Computed values

HSE06+SOC gives CB electrons in potassium nitrate phase IV (remark: The electrons are so heavy that they may hop rather than move in bands, which the calculation assumes) a Seebeck coefficient α for a doping density of 1e+18/cm³ at 600 K of -800 μV K⁻¹, a Seebeck coefficient α for a doping density of 1e+19/cm³ at 600 K of -601 μV K⁻¹, a Seebeck coefficient α for a doping density of 1e+20/cm³ at 600 K of -403 μV K⁻¹ and a Seebeck coefficient α for a doping density of 1e+21/cm³ at 600 K of -203 μV K⁻¹. r2SCAN gives Ga₂Al₂GeO₈ (C2/m) (T/K = 300) a median group speed of heat-carrying modes in the direction of poorest heat conduction of 3.3 km/s and a median phonon lifetime (heat-carrying modes, minimum-κ direction) of 24 ps. r2SCAN+rVV10 gives Ag₂CdSiTe₃S (Cm) an averaged Ag self-IFC of 53 N/m, an averaged Cd self-IFC of 68 N/m, an averaged Si self-IFC of 197 N/m, an averaged Te self-IFC of 118 N/m and an averaged S self-IFC of 137 N/m. r2SCAN gives Ba2Ir3O9 (I23) (remark: without LO-TO splitting) a highest Γ-point phonon frequency of 665 cm-1. r2SCAN+rVV10 predicts that SrBi₂Te₄ (R3̄m) (T/K = 300) has a cubic-to-harmonic force ratio in percent at classical thermal displacements of 22, a % of heat-carrying phonon scattering from 4ph processes of 8 and an off-diagonal contribution to lattice thermal conductivity in percent of 6. HSE06+SOC gives Bi3In3S8 (R-3m) an intrinsic Seebeck coefficient at 300 K of -4 μV K⁻¹, an intrinsic Seebeck coefficient at 600 K of -7 μV K⁻¹ and an intrinsic Seebeck coefficient at 900 K of -9 μV K⁻¹. r2SCAN gives MgBeSi₂P₄ (I4̄) (T/K = 300) a cubic-to-harmonic force ratio in percent at classical thermal displacements of 15, a % of heat-carrying phonon scattering from 4ph processes of 6 and an off-diagonal contribution to lattice thermal conductivity in percent of 0.00. r2SCAN+rVV10 gives CuInGeSe₄ (I4̄) a maximum phonon frequency of 282 cm-1, a highest longitudinal-optic mode frequency at the Brillouin zone centre of 282 cm-1, a ⟨ωph⟩ of 149 cm-1, a ΘD from the first moment of the phonon DOS of 286 K, a largest gap in the phonon spectrum of 17 cm-1 and a ZPE of 27.7 meV atom⁻¹. r2SCAN predicts that Na2W4O13 (C2/m) (remark: has imaginary modes) has an ε_inf of 4.40, a refractive index (RI) of 2.10, an optical birefringence of 0.564, a reflectance in the transparent region below the gap of 0.126, an αel of 33.1 Å³ per formula unit and a highest polar LO phonon frequency of 984 cm-1. r2SCAN+SOC gives CuScOSe (P4/nmm) a ratio of electrical conductivity to relaxation time at 900 K without doping of 0.0033 ×10¹⁸ per Ω m s. r2SCAN+rVV10 predicts that Ca₃Se₂S (P3̄m1) has a one-dimensional rms displacement of Ca atoms at 0 K of 0.051 Å, a one-dimensional rms displacement of Se atoms at 0 K of 0.042 Å and a one-dimensional rms displacement of S atoms at 0 K of 0.052 Å. r2SCAN+SOC gives electrons in C14H6AgN7O3 (Cm) (remark: The undoped crystal's own electrons and holes change the coefficient by 10 μV/K or more up to 10¹⁸ per cm³ at 900 K, and the second set's often at heavier doping and lower temperature too. Those values hang on the gap, and on giving electrons and holes the same relaxation time. r2SCAN usually makes a gap too narrow. HSE06 gives these bands a gap of 2.79 eV) a Seebeck coefficient α for a doping density of 1e+18/cm³ at 300 K of -711 μV K⁻¹, a Seebeck coefficient α for a doping density of 1e+19/cm³ at 300 K of -513 μV K⁻¹, a Seebeck coefficient α for a doping density of 1e+20/cm³ at 300 K of -316 μV K⁻¹ and a Seebeck coefficient α for a doping density of 1e+21/cm³ at 300 K of -125 μV K⁻¹.